Computed values

We ran MACE-MPA-0+D3(BJ) (machine-learned potential) on S substituting for Br in KBr (space group R-3m) (under -2.4% of biaxial strain in the (111) plane, 1 in 16) and found that its ΔE_sub is 2.7 eV.
We ran PBEsol on Ca incorporated on the Cd sublattice (Ca_{Cd}) in Sc₂CdS₄ (space group I4₁/amd) (1 out of 4) and found that its ΔE_sub is -2.5 eV.
We ran PBEsol on vanadium incorporated on the Ti sublattice in BaPbTi₂O₆ (space group I4mm) (1 out of 6) and found that its ΔE_sub is 2.4 eV.
We ran PBEsol on Al incorporated on the Si sublattice (Al_{Si}) (next to 2 Ge, 3 Si and 5 W) in W₃Ge₂Si₄ (space group C2/m) (1 out of 12) (remark: doubtful: it includes the strain energy of another functional's geometry) and found that its ΔE_sub is 0.2 eV.
When Sb incorporated on the Sn sublattice (Sb_{Sn}) in Ba₂TaSnO₆ (space group P4/mmm) (1 out of 4) is calculated with SevenNet-l3i5 (machine-learned potential), the ΔE_sub is 0.7 eV.
We ran PBE on Al incorporated on the Mg sublattice (Al_{Mg}) in KMgAs (space group P4/nmm) (1 out of 8) and found that its ΔE_sub is 1.3 eV.
When Sr incorporated on the Na sublattice (Sr_{Na}) (11-fold site) in Na3As-type trisodium antimonide (1 out of 18) is calculated with PBEsol, the ΔE_sub is 0.0 eV.
We ran r2SCAN+rVV10 on Hf incorporated on the Nb sublattice (Hf_{Nb}) in NbVO₅ (space group Cm) (1 out of 4) and found that its ΔE_sub is 0.2 eV.
We ran PET-OMAD-S (machine-learned potential) on Ge substituting for Sb in Al4Sb3As (space group P-43m) (1 in 12) and found that its ΔE_sub is 0.7 eV.
When Pb incorporated on the Ag sublattice (Pb_{Ag}) (site 1 of 4) in AgAl (space group P3m1) (1 out of 16) is calculated with MACE-MPA-0 (machine-learned potential), the ΔE_sub is 0.3 eV.
We ran r2SCAN on Al incorporated on the Fe sublattice (Al_{Fe}) (site 1 of 3) in triiron tetraoxide (space group F-43m) (1 out of 12) (remark: doubtful: it includes the strain energy of another functional's geometry) and found that its ΔE_sub is -4.0 eV.
We ran PBE+D3(BJ) on Al substituting for Si (site 2 of 2) in Si3CO8 (space group C2) (1 in 12) (remark: doubtful: it includes the strain energy of another functional's geometry) and found that its ΔE_sub is 1.9 eV.